{"formula": "Rb2PO3F", "sg": "Pnma", "xc": "DFT-r2SCAN", "highest lattice vibrational frequency [cm-1]": 1218, "highest long-wavelength LO phonon frequency ω_LO [cm-1]": 1218, "average phonon frequency ⟨ω⟩ [cm-1]": 352, "equivalent Debye temperature for the first phonon frequency moment [K]": 675, "largest phonon band gap [cm-1]": 282, "zero-point energy (ZPE) [meV per atom]": 65.5}
{"formula": "trigonal AsCaIrO6", "sg": "#163", "xc": "DFT-r2SCAN", "remark": "has imaginary modes; may be too low, without LO-TO splitting", "highest lattice vibrational frequency [cm-1]": 723}